orthorhombic Sc3SbTe2 (Immm) / r2SCAN+rVV10 / magnetization M 0.0 μB per atom
La2MgNi16 (R3m) / r2SCAN / Wad on α-Al2O3(0001) (r2SCAN) 1.80 J/m2 / wetting ratio on sapphire(0001) (r2SCAN) 0.49
NbN(100) [Fm-3m] deposited on Rb2Te(111) [Fm-3m], fit 2 / r2SCAN+rVV10 (remark: this method failed a lab check: work of separation) / work per unit area to separate the interface into two free surfaces 0.340 J/m2
AlGaP (75% Al)/GaAsP (75% P), (001) orientation, at the in-plane lattice constant of AlP / HSE06 with spin–orbit coupling / conduction band offset Ec(GaAs0.25P0.75) − Ec(Al0.75Ga0.25P) 0.459 eV / valence band offset Ev(Al0.75Ga0.25P) − Ev(GaAs0.25P0.75) -0.645 eV / calculated band gap Eg of Al0.75Ga0.25P 2.23 eV / calculated band gap Eg of GaAs0.25P0.75 2.05 eV